Calculated properties

Task: estimate the r²SCAN result for an O atom (bonded to 1 In and 2 Ga; 3.34 Å from the defect) (the lower in coupling of 2 such) at an O vacancy (charge 0; the missing O was bonded to 3 In and 1 Ga; nearest metals In at 1.7 Å, Ga at 2.1 Å, In at 2.3 Å, In at 2.4 Å and Ga at 3.0 Å) in amorphous In-Ga mixed oxide with a molar In-to-Ga ratio of 1:2 (remark: such values missed their lab check; a learned potential made the glass; the sign means little, as η is near 1).
Answer: C_Q(¹⁷O) -3.17 MHz and quadrupolar asymmetry 0.95

Task: estimate the HSE06 on r2SCAN+rVV10 geometries result for planar-constrained hexagonal h-AlN with 8.33% of the cations replaced by Mg and 8.33% by Si (film constrained in plane to the (0001) net of the wurtzite phase, equibiaxial strain +1%, alloy modeled by one Al40Mg4Si4N48 SQS) (remark: not checked against measurements).
Answer: valence-band maximum (VBM) position vs. that of the WZ film, with energies lined up at the anions 1.08 eV and anion-aligned CBM shift from the wurtzite film 0.81 eV

Task: estimate the LAK on r2SCAN geometries result for an In atom (with a share of the trapped electrons; neighbours O at 2.13, 2.13, 2.23 and 2.33 Å; nearest metal In at 2.85 Å; 3.5 Å from the defect) at interstitial H (charge -1; as a hydroxyl; nearest metals Zn at 2.5 Å, In at 2.6 Å, In at 2.9 Å, In at 2.9 Å and In at 3.0 Å) in amorphous In-Zn oxide (In:Zn = 5:1) (remark: such values missed their lab check, which had only other elements; a learned potential made the glass; it may ionize in a larger cell; metals trap two of the electrons, and in HSE06 such forms are almost never as stable as charge +1; the sign means little, as η is near 1).
Answer: C_Q(¹¹⁵In) -237 MHz and quadrupolar asymmetry 0.90

Task: estimate the HSE06 on r2SCAN geometries result for an O atom (neighbours Zn at 1.80 Å (which has 3 O), Ga at 1.91 Å (4 O), Zn at 2.08 Å (4 O); 2.21 Å from the defect) at an O vacancy (charge +2; the missing O was bonded to 1 Ga and 3 Zn; nearest metals Ga at 2.0 Å, Zn at 2.1 Å, Zn at 2.6 Å, Zn at 2.7 Å and Ga at 3.2 Å) in amorphous Ga-Zn oxide (Ga:Zn = 1:5) (remark: such values missed their lab check; a learned potential made the glass).
Answer: C_Q(¹⁷O) 4.79 MHz and quadrupolar asymmetry 0.66

Q: What does r2SCAN+rVV10 give for the reaction Zn-O-H* + ZrCl4 → Zn-O-ZrCl3* + HCl (next cycle's ligand exchange; following O-H* + ZnMe2 → O-ZnMe* + CH4 and then O-ZnMe* + H2O → O-Zn(OH)* + CH4; the grafted Zn is bonded to one O and one OH of the surface) on α-cristobalite SiO2(101) slab with 4.9 single Si–OH groups per square nanometer of surface (simulation cell of area 1.63 nm²)?
A: The energy of the slab's highest occupied state with respect to vacuum prior to reaction is -7.45 eV, the lowest unoccupied energy level of the starting slab with respect to vacuum is -1.85 eV and the change in outward dipole moment per cell from the initial surface to the transition state is -0.25 e Å.

Q: What does r2SCAN+rVV10 give for polar orthorhombic (Pca21) HfO2 with Y on 6.25% of the cation sites and compensating vacancies on 1.56% of the O sites ((111) film at 0% biaxial strain, one quasi-random Hf30Y2O63 cell, uniform polarization reversal with the polar and spacer layers swapping roles) (remark: not checked against measurements)?
A: The barrier height for polarization switching is 65.3 meV per formula unit, the energy of the switched state referenced to the as-built state, dopants staying on the same sites is 16.4 meV per formula unit, the c-axis spontaneous polarization, half the polarization change on switching is 49.2 μC/cm2 and the out-of-plane component of the spontaneous polarization (Ps) is 28.6 μC/cm2.

Task: estimate the PBEsol ΔSCF on r2SCAN+rVV10 geometries result for a Cl atom (bonded to W, and to Co and Si of the surface) of intact adsorbed WOCl4 on bare CoSi2(111), ending in a Si-Co-Si trilayer (coverage 0.91 per nm²) (remark: its lab check passed, but had no case like this; partly dissociated, with a bond stretched by over 18%; at best metastable, as a reacted form is lower).
Answer: BE(Cl 2p3/2) relative to the Fermi edge with single-line experimental calibration 198.60 eV

Task: estimate the ωB97M-V//r2SCAN+rVV10 result for the ligand transfer F* + Htfac → tfac* + HF (tfac = trifluoroacetylacetonate), which hands tfac to a top Li atom (originally bonded to 5 F) on LiF(100) (1.18 nm² cell) (remark: not checked against measurements).
Answer: E_ads before reaction (negative = bound) -0.72 eV and ΔE_rxn (separated reactants → adsorbed products, before desorption) 1.15 eV

Q: What does r2SCAN+rVV10 give for a cluster of 2 Co atoms on adsorbate-free Ge(100) in the p(2×2) buckled-dimer reconstruction (lowest-energy isomer located, incl. any surface reaction) (remark: this method missed its lab check; may include a change of the surface itself; an atom lies within the surface; it reacts with the surface, and a lower structure may well be missing)?
A: The energy per atom to break the cluster up completely into isolated adatoms on the surface is -0.32 eV.

Task: estimate the HISS result for interstitial H near the interface of SiO2 on relaxed Si0.25Ge0.75(001) (0.4 Å into the Si0.25Ge0.75 from interface 1, bonded to 2 Si at charge +1, bonded to 1 Si at charge -1, Fermi level at the VBM of Si0.25Ge0.75, against H2 molecules) (remark: one site in one model; not checked against measurements).
Answer: formation energy for a defect charge of +1 0.57 eV and formation energy for a defect charge of 0 1.47 eV

Task: estimate the HSE06 on r2SCAN geometries result for a Ga atom (bonded to 5 O at 1.87 to 1.97 Å) in amorphous Ga2O3 (defect-free, quenched sample 8) (remark: such values missed their lab check; a learned potential made the glass).
Answer: NQCC C_Q for Ga-71 -11.0 MHz

Task: estimate the RPBE//r2SCAN+rVV10 result for the removal of one surface atom as GaCl3(g) on Cl-adsorbed In0.5Ga0.5As(110) (θ = 5.5 Cl/nm², initially adsorbate-free surface) (cell area 1.46 nm²) (remark: not checked against measurements; a rebuilt layer, which a real surface needn't reach; an upper bound; the alloy is an ordered stand-in).
Answer: ΔE_rem (minimum over sites found, any ligands supplied by the surface) 1.00 eV

Task: estimate the PBEsol on HSE06 geometries result for Lu on Hf's site next to Sn on Hf's site in monoclinic HfO2 (P21/c) (charge +1, spin 1, about C1 symmetry, nucleus: O with 3 Hf at 2.05 to 2.21 Å, 2.58 Å from the atom with the most spin).
Answer: isotropic ¹⁷O hyperfine constant A_iso -4.99 MHz, axial component of the ¹⁷O hyperfine tensor, (A∥ − A_iso)/2 -8.66 MHz, CQ(¹⁷O) -1.96 MHz and site spin magnetisation (Voronoi-cell integration) 0.115 electrons

Q: What does LAK ΔSCF on r2SCAN geometries give for an O atom (of a hydroxyl; neighbours Ga at 1.92 Å (which has 5 O), Zn at 2.00 Å (4 O), In at 2.35 Å (6 O); H at 1.008 Å; 1.01 Å from the defect) at interstitial H (charge +1; as a hydroxyl; nearest metals Zn at 2.4 Å, Ga at 2.4 Å, Zn at 2.6 Å, In at 2.7 Å and Ga at 2.8 Å) in amorphous In-Ga-Zn oxide (In:Ga:Zn = 1:1:4) (remark: a learned potential made the glass; includes a lasting rearrangement of the glass; without the cell's charged background, about 0.2 eV higher per unit of positive charge)?
A: The O 1s chemical shift in binding energy, referenced to the average of all O sites in the defect-free film is 2.27 eV.

Q: What does HSE give for interstitial O near the interface of SiO2 on the polar faces of 4H-SiC (3.9 Å into the amorphous SiO2 from interface 2, the C face, (000-1), of 4H-SiC against SiO2, bonded to 2 Si at charge 0, bonded to 2 Si at charge -2) (remark: one site in one model; its rebonding leaves an atom further out short of a bond; the defect moves or rebonds away from this site; this method missed its lab check)?
A: The isotropic C-13 hyperfine coupling of the atom with the most spin at charge state -1 is 103.2 MHz.

Q: What does r²SCAN give for Mg on Ga's site at the Ga core of the 90° Shockley partial in gallium(III) antimonide (GaSb) (#216) (Burgers vector 1/6⟨112⟩, line along ⟨110⟩, glide plane (111), core structure: glide set, with the double-period reconstruction, one defect per 17.3 Å of line) (remark: this method missed its lab check in Si; includes the potential of a charged line, which depends on the cell)?
A: The Eb to the dislocation (Eb > 0 attractive), EF − E_VBM = 0.07 eV is 0.25 eV and the Eb to the dislocation (Eb > 0 attractive), EF − E_VBM = 0.37 eV is 0.21 eV.

Q: What does r²SCAN give for an O atom (bonded to 4 In; 2.61 Å from the defect) at an O vacancy with one H 2.3 Å away (charge -1; as H on metal; the missing O was bonded to 3 In and 1 Ga; the metals nearest to the vacant site are Ga at 1.8 Å, In at 2.1 Å, In at 2.3 Å, In at 2.7 Å and Zn at 3.0 Å) in amorphous InGaZnO_x (In/Ga/Zn molar ratio 3/1/2) (remark: not checked against measurements; a learned potential made the glass; the structure isn't a minimum in HSE06; it may ionize in a larger cell; metals trap two of the electrons, and in HSE06 such forms are almost never as stable as charge +1; without the cell's charged background, about 0.2 eV higher per unit of positive charge; with the core hole its sign may differ)?
A: The initial-state oxygen 1s core-electron binding energy minus its mean value in the film without defects is -0.32 eV and the initial-state contribution to the O 1s binding energy shift, referenced to the same atom with no defect present is -0.29 eV.

Task: estimate the PBE0-D3(BJ) on r2SCAN+rVV10 geometries result for one HF molecule in amorphous SiO_x network with stoichiometry x = 1.75 (represented by Si40O70) (remark: not checked against measurements; the glass is a bond-switching model).
Answer: solution energy at the most stable site (relative to the free gas, negative if bound, median of 5 cells) -0.42 eV

Task: estimate the HSE06 (partly with r2SCAN force constants) + T-matrix and Boltzmann transport result for chromium replacing aluminum in wurtzite aluminium nitride (neutral defect with 3 unpaired electrons, concentration 1 × 10²⁰ cm⁻³, T = 300 K, RTA) (remark: the same calculation in r2SCAN missed its lab check; leaves out scattering by the defect's spin or reorientation; from a small supercell, whose images affect the defect strongly; the force constants are rough).
Answer: frequency below which phonons carry 50% of the heat 4.8 THz and mean free path below which phonons carry 50% of the heat 91 nm

Task: estimate the PBEsol on rescaled r2SCAN geometries result for a free-standing 0.93 nm thick (010) film of RhSi (Pnma) (6 atomic layers) (remark: not checked against measurements).
Answer: energy per atom relative to the bulk crystal at 0 K 0.368 eV atom⁻¹ and excess energy normalized by the nominal surface area at 0 K 2.02 J/m2

Q: What does HSE give for platinum on a lattice site next to boron on a lattice site in elemental silicon-I (ground-state configuration in each charge state)?
A: The formation energy change ΔE_form of the defect in charge state 0 for a -1.5% hydrostatic change in cell volume is -193 meV, the formation energy change ΔE_form of the defect in charge state 0 for a +1.5% hydrostatic change in cell volume is 185 meV, the strain-induced change in formation energy of the defect in charge state 0, most favourable orientation, (001) biaxial strain of -2% is -414 meV, the strain-induced change in formation energy of the defect in charge state 0, most favourable orientation, (001) biaxial strain of +2% is 250 meV, the change in defect formation energy at -1% strain under uniaxial stress along [110] for charge state 0, most favorable orientation is -105 meV and the change in defect formation energy at +1% strain under uniaxial stress along [110] for charge state 0, most favorable orientation is 36 meV.

Q: What does DD-PBE0 on HSE06 geometries give for Fe on Ga's site next to interstitial Be in wurtzite GaN (P63mc) (charge +1, spin 2, about Cs symmetry, nucleus: Fe with 4 N at 1.93 to 2.19 Å and 1 Be at 2.24 Å, part of the defect and with the most spin)?
A: The site spin magnetisation (Voronoi-cell integration) is 3.543 electrons.

Task: estimate the ωB97X-D3(BJ) result for the gas-phase pre-insertion complex of Nb(CH3)3Cl2 and SiCl2 leading to Nb(SiCl2CH3)(CH3)2Cl2 (singlet state).
Answer: Nb–C distance (bond broken in the reaction) 2.13 angstrom, MBO(Nb–C) for the bond broken during the reaction 1.15, Nb-Si internuclear distance for the bond formed in going from reactants to products 3.76 angstrom, Mayer bond order (MBO) of the Nb–Si bond created during the reaction 0.04, Si-C internuclear distance for the bond formed in going from reactants to products 4.03 angstrom and Mayer bond order (MBO) of the Si–C bond created during the reaction 0.00

Q: What does PBEsol on r2SCAN geometries give for tantalum interstitial migration in tungsten semicarbide (W2C) (#162) (remark: not checked against measurements)?
A: The Em along [001] is 1.88 eV, the migration barrier in all three dimensions is 1.92 eV, the solution energy at the highest saddle point, relative to bulk Ta is 7.25 eV, the E_int − E_min, with E_int for the true interstitial and E_min for the lowest-energy form, on a host site is 0.73 eV and the activation energy for migration as a true interstitial, with no stop on a host atom's site is 1.19 eV.

Q: What does RPBE//r2SCAN+rVV10 give for the reaction B(CH3)3(g) → B(CH3)2* + CH3* (dissociative adsorption) at two bonded surface atoms (bare C and bare C) on otherwise H-terminated diamond (110) surface (surface supercell of 1.07 nm²) (remark: r2SCAN+rVV10 missed its lab check on barriers; a higher saddle may lie on the way)?
A: The Ea (relative to the adsorbed state) is 1.94 eV, the energy of the transition state above the separated reactants is 2.22 eV, the barrier for the reverse reaction is 1.30 eV and the overall reaction barrier, maximum energy rise from any state to a subsequent state is 2.22 eV.

Q: What does r²SCAN give for cobalt replacing aluminum in alpha-aluminium oxide (total magnetic moment 1 μB for q = +1 and 0 μB for q = 0) (remark: this method missed its lab check)?
A: The charge-state transition level (+/0) referenced to the VBM is 0.83 eV and the donor ionization energy (+/0) is 6.32 eV.

Q: What does ωB97M-V//ωB97X-D3(BJ) give for gaseous Cr(C6H6) (name: (benzene)chromium)?
A: The proportion of Cr 4s character in the vertically ionised molecular orbital is 92 % and the rms radius of the hole orbital for vertical ionization is 2.0 angstrom.

Task: estimate the harmonic transition-state theory on rev-vdW-DF2 result for the reaction Ru(C2H5)Cp(CO)2* → RuCp(CO)2* + C2H5* on Ru(10-15) precovered with 11.8 H per nm² (A = 1.69 nm²) (remark: this method missed its lab check on clean surfaces' barriers; may be too fast, as any rise to the separated fragments isn't counted).
Answer: log10 of the rate constant of the forward reaction in s⁻¹ at 200 °C 8.0, log10 of the rate constant of the forward reaction in s⁻¹ at 300 °C 8.7, log10 of the rate constant of the forward reaction in s⁻¹ at 400 °C 9.3 and log10 of the reactive sticking coefficient at 300 °C, neglecting site blocking by the layer 0.0

Task: estimate the r2SCAN+rVV10//rev-vdW-DF2 result for the reaction Ni(CO)4(g) + 9 AlH(CH3)2(g) → NiAl3(s) + 6 Al(CH3)3(g) + 4 CO(g) + 9/2 H2(g) (remark: this method missed its lab check, putting depositions too far uphill).
Answer: electronic energy of reaction -3.20 eV, ΔG_rxn (200 °C, each gas at 1 bar) -5.07 eV, ΔG_rxn (300 °C, each gas at 1 bar) -5.47 eV and ΔG_rxn (400 °C, each gas at 1 bar) -5.85 eV

Q: What does optB88-vdW//PBE0-D3(BJ) give for the gas-phase reaction CHCCHCCO → CHCCHC + CO (remark: not checked against measurements; a species has a lower, rearranged form)?
A: The molar reaction enthalpy at 298 K is 414.3 kJ mol⁻¹.

Q: What does HSE06+rVV10 on r2SCAN+rVV10 geometries give for an isolated Cr atom on suspended defect-free single-layer 2H-MoS2, strained 4% biaxially in tension (adsorption minimum, periodically repeated 81-atom sheet) (remark: the spin state depends on the k-mesh)?
A: The E_HOMO vs. vacuum level on the side with the atom is -4.92 eV and the LUMO energy relative to the vacuum level on the atom's side is -4.56 eV.

Q: What does transition-state theory on r2SCAN+rVV10 give for the reaction N-Ti(NEtMe)3* + NH3 → N-Ti(NH2)(NEtMe)2* + HNEtMe (co-reactant's ligand exchange; following N-H* + Ti(NEtMe)4 → N-Ti(NEtMe)3* + HNEtMe; the grafted Ti is bonded to one N of the surface) on NH-terminated TiN(111) with NH at every N site of the next layer (surface supercell of 0.93 nm²) (remark: this method missed its lab check on barriers; a lower path may exist)?
A: The base-10 logarithm of the per-site rate (s⁻¹, per free site) of barrier crossing from the gas at 1 Torr and 100 °C is -17.3, the base-10 logarithm of the per-site rate (s⁻¹, per free site) of barrier crossing from the gas at 1 Torr and 200 °C is -13.2, the base-10 logarithm of the per-site rate (s⁻¹, per free site) of barrier crossing from the gas at 1 Torr and 300 °C is -10.6, the base-10 logarithm of the per-site rate (s⁻¹, per free site) of barrier crossing from the gas at 1 Torr and 400 °C is -8.7, the log10 of the rate constant in s⁻¹ from the adsorbed state at 100 °C is -12.2 and the log10 of the rate constant in s⁻¹ from the adsorbed state at 200 °C is -7.3.